First-principles data

wurtz-kesterite Cu2ZnSiS4, (100) biaxial strain, ε = -1.2%
functional: r2SCAN+D3(BJ)
theoretical energy gap: 2.27 eV
experimental value: unstrained Cu2ZnSiS4 (β): optical gap 3.2 eV (powder, approximate, edge from α/β mixture, diffuse reflectance)

CsLuCdBr6 [P312, no. 149]
functional: mBEEF
remark: doubtful
orientationally averaged effective hole mass (harmonic average): 6.728 mₑ

Sc6AlGaN2 [Fm-3m]
functional: PET-OMat-S (machine-learned potential)
mean atomic volume: 17.1 Å³/atom

HfTaMo2 [P4/mmm, no. 123]
functional: PBEsol
(ρλ)_avg over directions: 5.251 10⁻¹⁶ Ω m²
(ρλ)_ab: 5.173 10⁻¹⁶ Ω m²
bulk resistivity × MFP, c direction: 5.415 10⁻¹⁶ Ω m²
Poisson's ratio (Voigt–Reuss–Hill average): 0.392
longitudinal sound speed in the polycrystalline material: 4.416 km s⁻¹
polycrystalline transverse sound velocity: 1.861 km s⁻¹

Zr3AgZn2 [P4/mmm]
functional: LDA
remark: doubtful: it includes the strain energy of another functional's geometry
formation enthalpy: -0.20 eV/atom

Ag2ZnGeTe4 [I-42m, no. 121]
functional: HSEsol
remark: doubtful
theoretical lowest direct bandgap: 0.346 eV

TiCu3Al4 [P4/mmm]
functional: HSE06
theoretical energy gap: 0.00 eV

AgAuIn4 [P4/mmm], on the lattice of NiAuIn4
functional: HSEsol+SOC
DOS within ~0.2 eV of EF: 0.307 states/eV per atom

CaCu2Sn2 [C2/m], -1.5% uniaxial strain along [001], other dimensions held
functional: MACE-MPA-0 (machine-learned potential)
remark: without LO-TO splitting
maximum zone-center phonon frequency (no LO-TO splitting): 203 cm⁻¹

NiSnSb [R-3m, no. 166]
functional: PET-OMat-S (machine-learned potential)
bulk modulus B: 77 GPa

V4CN3 [P2/m]
functional: PBEsol
θD^el: 901.1 K

Ge5Sn3 [P-4m2, no. 115]
functional: HSE06
theoretical energy gap: 0.00 eV

MgYAu2Cd2 [P-3m1, no. 164]
functional: AM05
formation enthalpy: -0.48 eV/atom

KHg2InSe4 [I222, no. 23]
functional: PET-MAD-S 1.6+D3(BJ) (machine-learned potential)
isotropic shear modulus μ (Hill approximation): 9.00 GPa
Young's modulus (Voigt–Reuss–Hill average): 23.73 GPa
Poisson's ratio (Voigt–Reuss–Hill average): 0.319
longitudinal sound speed in the polycrystalline material: 2.378 km s⁻¹
polycrystalline transverse sound velocity: 1.227 km s⁻¹
θD^el: 131.3 K

Zn4SeS2Te [I-4, no. 82], (100) biaxial strain, ε = +2%
functional: PBEsol
E(ε) − E(0): 4.298 meV atom⁻¹
mean biaxial stress (tension positive): 1.539 GPa

MgZnSSe [P4/mmm, no. 123]
functional: PET-MAD-S 1.6 (machine-learned potential)
mean atomic volume: 18.4 Å³/atom